Computed values

The reaction Si-H + HCl → Si-Cl + H2 of one molecule with one Si-H bond in silicon-rich amorphous SiN:H network in which H makes up 13% of the atoms (Si52N56H16 cell) (at one 1.48 Å bond picked as typical, with the attacked Si bonded to 1 H, 2 N and 1 Si, and the leaving H to 1 Si) was studied in r2SCAN+rVV10 (remark: the glass is a bond-switching model; the highest of 2 saddles; a higher saddle may lie on the way), where its zero-point correction to the transition-state energy (relative to the free gas and the empty glass) equals 0.00 eV. Within r2SCAN, the P21/c monoclinic phase of HfO2 with La dopants on 6.25% of cation sites and W co-dopants on 3.12% (stress-free, one quasi-random Hf29La2WO64 cell) (remark: not checked against measurements) is found to have a mean optical permittivity of 4.61. Ca on Ga's site next to Sc on Ga's site in wurtzite GaN (P63mc) (charge +1, spin 1, about Cs symmetry, nucleus: Ga with 4 N at 1.93 to 1.95 Å, 4.66 Å from the atom with the most spin, mean of 2 alike) was studied in HSE06 (remark: the isotropic part lacks core polarization), where its principal ⁶⁹Ga hyperfine value (smallest in size) equals -2.31 MHz, its principal ⁶⁹Ga hyperfine value (middle in size) equals -7.14 MHz and its principal ⁶⁹Ga hyperfine value (largest in size) equals -7.28 MHz. Reacted InMe3 (split into C2H6In (on O) and CH3 (on Ge)) on Ge(100)-(2×1) with one OH and one H coadsorbed on each dimer in a non-alternating arrangement along the row (coverage 0.78 per nm²) was studied in r2SCAN on r2SCAN+rVV10 geometries (remark: other products may be lower), where its shift of the vacuum level by the adsorbate (relative to the adsorbate-free surface) equals -0.58 eV. The reaction N2H4(g) → NH2* + NH2* (dissociative adsorption; NH2 goes to the Al adatom and NH2 to the Al rest atom) at an adatom and the nearest rest atom (bare Al and bare Al) on bare AlN(0001)-2×2 surface with Al adatoms (1.00 nm² cell) was studied in rev-vdW-DF2//r2SCAN+rVV10 (remark: not checked against measurements; an electron probably moves on adsorption; the surface has already gained unpaired spins), where its adsorption energy before reaction (negative if bound) equals -1.81 eV. Within PBEsol on r2SCAN geometries, vacancy-mediated Si diffusion in HfC (hafnium(IV) carbide) (Fm-3m) (on Hf's site, paired with a vacancy of Hf, rich limits set by the pure elements or spontaneous vacancies, ignoring other compounds) (remark: the same calculation in r2SCAN missed its lab check; a lower path may be missing; diffusion in real samples may be far faster) is found to have an activation energy of diffusion with equilibrium vacancies (Hf-rich) of 10.52 eV and an activation energy of diffusion with equilibrium vacancies (C-rich) of 9.30 eV. Within r2SCAN, a Sc dopant on a Hf site neighboring a missing O atom in monoclinic hafnium(IV) oxide (on the O site with 3 Hf neighbours at a mean 2.08 Å, net spin 0 μB at charge +1 and 1 μB at charge 0, in a metastable form at charge 0) (remark: the host also self-traps holes; such energies were too low in their lab check) is found to have a vertical emission energy if radiative (hole capture at charge 0) of 2.06 eV and a vertical photoionization energy (hole release from charge +1) of 4.43 eV. Within optB88-vdW//rev-vdW-DF2, SiH3SiH2SiH2 adsorbed on Ni/Si-terminated NiSi(111) precovered with 1.9 acac per nm² (1.54 nm² cell, acac: acetylacetonate) (remark: the same calculation in rev-vdW-DF2 missed its lab check on clean surfaces; the clean surface's cell may differ in width) is found to have a change in adsorption energy from the clean surface (positive if weaker) of 0.07 eV. Within r2SCAN, CoSi2 (Fm-3m) (fluorite-type structure, in shear on (110) along [1-10], other stresses relaxed) (remark: not checked against measurements; approximate; only a few wavevectors were tested) is found to have a true stress at the first instability (by a soft phonon) of 10.2 GPa and an engineering shear strain at the first instability of 19.0 %. Within r2SCAN+rVV10+SOC, substitutional Ga on the Sn site adjacent to a S vacancy in freestanding single-layer 1T-SnS2 (remark: such values missed their lab check) is found to have a transition level above valence band (+2/+1) of -0.80 eV, a transition level below conduction band (+2/+1) of 2.75 eV, a transition level relative to the vacuum level (+2/+1) of -7.91 eV, a transition level above valence band (+1/0) of 1.40 eV, a transition level below conduction band (+1/0) of 0.55 eV and a transition level relative to the vacuum level (+1/0) of -5.71 eV. Within PW6B95-D3(BJ)//ωB97X-D3(BJ), the gas-phase ligand exchange GeCl4 + BBr3 → GeBrCl3 + BBr2Cl (remark: not checked against measurements) is found to have a reaction enthalpy at 298 K of -18.6 kJ/mol. The reaction O2 → O* + O* (dissociative adsorption) on clean Ir(111) (1.02 nm² cell) was studied in transition-state theory on RPBE//r2SCAN+rVV10 (remark: r2SCAN+rVV10 missed its lab check on barriers), where its log10 of the rate constant of crossing the barrier in s⁻¹ (from the adsorbed state, 100 °C) equals 10.6, its log10 of the rate constant of crossing the barrier in s⁻¹ (from the adsorbed state, 200 °C) equals 11.1, its log10 of the rate constant of crossing the barrier in s⁻¹ (from the adsorbed state, 300 °C) equals 11.5 and its log10 of the rate constant of crossing the barrier in s⁻¹ (from the adsorbed state, 400 °C) equals 11.7. Within RPBE, GeH4 on W(110) with one threefold-hollow O per two surface W atoms in a (2×1) arrangement (coverage 0.88 per nm², intact) (remark: not checked against measurements; at best metastable, as a reacted form is lower in r2SCAN+rVV10) is found to have an adsorption energy (negative if bound) of -0.02 eV. Within r2SCAN, the recoil ejection of MoF from the surface of pristine Mo(110) after an uptake of 3.6 F atoms nm⁻² (kick along the outward normal to the group MoF as a whole with ligands that it shared with its neighbours, which has 10 Mo-Mo and 2 F-Mo bonds to the surface and whose Mo lies 1.43 Å below the highest atom, 0.84 nm² cell at 0 K) is found to have a mean length of its Mo-Mo bonds to the surface (before the kick) of 2.88 Å, a mean length of its F-Mo bonds to the surface (before the kick) of 2.23 Å, a Mo-F bond length within the group (before the kick) of 2.30 Å, a total Bader charge of the group (before the kick) of -0.58 e, a Bader charge of the kicked Mo (before the kick) of 0.15 e and a mean Bader charge of the Mo bonded to it (before the kick) of 0.08 e. The ligand transfer F* + AlCl(CH3)2 → Cl* + AlF(CH3)2, which hands Cl to a top Sc atom (originally bonded to 5 F; already with 2 Cl in place of as many F) on ScF3(100) at its fivefold site (1.62 nm² cell) was studied in RPBE//r2SCAN+rVV10 (remark: not checked against measurements), where its adsorption energy before reaction (negative if bound) equals -0.96 eV. A Ca dopant on a Si site in Mo3Si (trimolybdenum silicide) (Pm-3n) was studied in RPBE on r2SCAN geometries (remark: not checked against measurements), where its solution energy (against bulk Ca and bulk Si) equals 5.16 eV. Within HSE06 on r2SCAN geometries, an O atom (bonded to 1 In, 1 Ga and 1 Zn; 3.12 Å from the defect) at interstitial H (charge -1; as H on metal; nearest metals Zn at 1.7 Å, Ga at 1.9 Å, Zn at 2.4 Å, Ga at 2.5 Å and In at 3.4 Å) in amorphous In-Ga-Zn oxide (In:Ga:Zn = 1:2:1) (remark: such values missed their lab check; a learned potential made the glass; usually not the lowest form at this charge) is found to have a quadrupole coupling C_Q of ¹⁷O of -3.88 MHz. the surface step N2H4* + F* → NH2NH* + HF* on the Hf/N-terminated (100) face of HfN was studied in harmonic transition-state theory on r2SCAN+rVV10//rev-vdW-DF2 (remark: the same calculation in rev-vdW-DF2 missed its lab check on barriers; freeing the products takes more than this barrier; a lower minimum lies just before the saddle; probably too high; no saddle, and the path may rise further; a reactant or product has no intact minimum), where its log10 of the forward rate constant in s⁻¹ (200 °C, per site at unit coverages) equals -1.3, its log10 of the forward rate constant in s⁻¹ (300 °C, per site at unit coverages) equals 1.4 and its log10 of the forward rate constant in s⁻¹ (400 °C, per site at unit coverages) equals 3.3. Within RPBE on rescaled rev-vdW-DF2 geometries, Ti substituting for one Si atom at a depth of 3.4 Å in Si/Ti-terminated TiSi(210) (axes b < c < a) (remark: the same calculation in rev-vdW-DF2 missed its lab check on pure metals) is found to have a substitution energy (Ti taken from solid Ti, Si returned to solid Si) of 2.69 eV and a segregation energy (from the like site 5.0 Å deep, negative if this site is favored) of 0.06 eV. gaseous TiCl4(SMe2) (name: tetrachloro(dimethyl sulfide)titanium) was studied in binary-encounter-Bethe (BEB) theory on G0W0 levels//ωB97X-D3(BJ) (remark: not checked against measurements), where its total electron-impact ionization cross section at 12 eV equals 0.673 Å², its total electron-impact ionization cross section at 15 eV equals 4.18 Å², its total electron-impact ionization cross section at 20 eV equals 10.8 Å², its total electron-impact ionization cross section at 30 eV equals 19.7 Å², its total electron-impact ionization cross section at 50 eV equals 26.4 Å² and its total electron-impact ionization cross section at 70 eV equals 27.5 Å². The metal with the most spin at an O vacancy holding one H (charge 0; with one electron trapped on metals) in Ga2O3 in the amorphous state was studied in r2SCAN (remark: not checked against measurements; a learned potential made the glass; this method's Ga and In couplings were 30 to 70% too small in two measured radicals; the isotropic part lacks core polarization; such forms are almost never the stable ones; some sites may ionize in a larger cell), where its isotropic ⁶⁹Ga hyperfine coupling (mean over 33 sites where that is Ga) equals 2907 MHz, its isotropic ⁶⁹Ga hyperfine coupling (lowest of 33 sites where that is Ga) equals 980 MHz, its isotropic ⁶⁹Ga hyperfine coupling (highest of 33 sites where that is Ga) equals 4874 MHz, its scatter (1σ) of the isotropic ⁶⁹Ga hyperfine coupling (over 33 sites where that is Ga) equals 1146 MHz and its isotropic ⁶⁹Ga hyperfine coupling (mean over the 18 sites where it's bonded to 3 O) equals 3037 MHz. P_Ti at the coincidence-site interface between C54 TiSi2(001) and WC-structure TaN(0001) terminated by Ta (one solute atom per 1.38 nm², matched at 7:19 surface cells, rotated by 4.2°, TaN strained by -1.2% and -1.8%, with a the shortest axis and c the longest) was studied in RPBE (remark: the same calculation in r2SCAN missed its lab check; an idealized interface, with no sites tried inside the TaN; may depend strongly on the coverage; the conductor would break within itself first), where its Rice-Wang change in the work of separation per solute atom (negative if embrittling) (solute on the TaN fracture surface) equals -2.21 eV. Within rev-vdW-DF2//r2SCAN+rVV10, the ZrCl4/InAs(110) adsorption system with a bare substrate (coverage 0.64 per nm², intact) (remark: the same calculation in r2SCAN+rVV10 missed its lab check) is found to have an adsorption energy (negative if bound) of -1.01 eV. Within optB88-vdW//rev-vdW-DF2, the reaction Co(iPr-amd)* + O* → Co* + CH3CH(CH3)NC(CH3)(O)NCH(CH3)CH3* on Co(0001) (iPr-amd: N,N'-diisopropylacetamidinate) (remark: the same calculation in rev-vdW-DF2 missed its lab check; the path's real top is probably higher; only an estimate, as no saddle converged) is found to have an activation barrier from the separately adsorbed reactants of 2.03 eV.